DFT results

Sb₆Se₄S₂Te₃ (space group #2) | HSE06+D3 | computed band gap: 1.17 eV